Computed values

Ge-Ge bond cleavage in Ge(OH)F$_{2}$-GeH$_{3}$ (a cluster model of germanium) by HF$_{2}$⁻ in aqueous solution, associative attack at 1 molar etchant, with 3 more water molecules included explicitly
functional: LC-ωPBE-D3(BJ)/SMD//B3LYP-D4
remark: this method missed its lab check
Gibbs energy of the fourth transition state relative to the separated reactants (2 H transfers, 25 °C): 139.1 kJ/mol
Gibbs energy of the product complex relative to the separated reactants (25 °C): -1.1 kJ/mol

aqueous Zr(OH)$_{3}$-OZr(OH)$_{3}$ + H$_{3}$PO$_{4}$ reaction (Zr–O cleavage, ZrO$_{2}$ cluster model), +1 explicit H₂O, etchant 1 mol/L, metal coordinates the incoming group first
functional: ωB97M-V/C-PCM//B3LYP-D4
remark: this method missed its lab check; includes the metal's uptake of water; the metal may hold too few waters; forms with a further bridge, which can be much lower, were left out
Gibbs energy of the fourth transition state relative to the separated reactants (Zr-O breaks, 25 °C): -53.4 kJ/mol
Gibbs energy of the product complex relative to the separated reactants (25 °C): -57.8 kJ/mol

the aqueous oxidation of the In-As bond of In(OH)2(H2O)-AsH2 (a cluster model of InAs) by H2O2, no further explicit waters, etchant at 1 mol/L, multistep oxidation
functional: LC-ωPBE-D3(BJ)/SMD//B3LYP-D4
remark: this method missed its lab check; includes the metal's uptake of water; the metal may hold too few waters
Gibbs energy of the fourth transition state relative to the separated reactants (In-As breaks, 25 °C): -239.9 kJ/mol
Gibbs energy of the product complex relative to the separated reactants (25 °C): -261.2 kJ/mol

aqueous SiF$_{3}$-N(CH$_{3}$)$_{2}$ + HF reaction (Si–N cleavage, SiCN cluster model), associative attack at 1 molar etchant, with 3 more water molecules included explicitly
functional: ωB97M-V/SMD//B3LYP-D4
remark: this method missed its lab check; no saddle was found, so a constrained structure stands in for it
Gibbs energy of the fourth transition state relative to the separated reactants (Si-N breaks, 25 °C): -22.1 kJ/mol

the aqueous cleavage of the B-N bond of B(NH2)2-NHB(NH2)2 (a cluster model of boron nitride) by acid hydrolysis with H3O⁺, 3 further explicit waters, etchant at 1 mol/L, associative path
functional: ωB97M-V/C-PCM//B3LYP-D4
remark: this method missed its lab check; in ωB97M-V/SMD it lies below a neighboring minimum, so is no barrier from that side
Gibbs energy of the fourth transition state relative to the separated reactants (H transfer, 25 °C): -17.4 kJ/mol
Gibbs energy of the fifth transition state relative to the separated reactants (H transfer, 25 °C): -25.6 kJ/mol

Ti–O bond-breaking reaction between HF$_{2}$⁻ and TiF$_{3}$-OSi(OH)$_{3}$ (titanium silicate in the cluster approximation) under aqueous conditions, 3 extra explicit H2O, [etchant] = 1 M, incoming ligand coordinates to the metal first
functional: r2SCAN-D4/SMD//B3LYP-D4
remark: this method missed its lab check; includes the metal's uptake of water; the metal may hold too few waters; forms with a further bridge, which can be much lower, were left out
Gibbs energy of the fourth transition state relative to the separated reactants (Ti-O breaks, 25 °C): -64.8 kJ/mol
Gibbs energy of the product complex relative to the separated reactants (25 °C): -95.2 kJ/mol

the aqueous cleavage of the Zn-O bond of Zn(OH)(H2O)2-OZn(OH)(H2O)2 (a cluster model of an oxide of In, Ga, Zn or Sn, such as IGZO or ITO) by two HF, 3 further explicit waters, etchant at 1 mol/L, its parts already together, a path on which the metal first binds the new group
functional: ωB97M-V/SMD//B3LYP-D4
remark: this method missed its lab check; in ωB97M-V/SMD it lies below a neighboring minimum, so is no barrier from that side; includes the metal's uptake of water; the metal may hold too few waters; forms with a further bridge, which can be much lower, were left out
Gibbs energy of the fourth transition state relative to the separated reactants (Zn-O breaks, 25 °C): -45.3 kJ/mol

F⁻-induced Ge–N scission under aqueous conditions in the GeF$_{3}$-NHGe(OH)$_{3}$ cluster model of an oxidized germanium nitride surface, associative attack at 1 molar etchant, with 3 more water molecules included explicitly
functional: ωB97M-V/SMD//B3LYP-D4
remark: this method missed its lab check
Gibbs energy of the fourth transition state relative to the separated reactants (Ge-N breaks, 25 °C): -48.3 kJ/mol
Gibbs energy of the product complex relative to the separated reactants (25 °C): -81.2 kJ/mol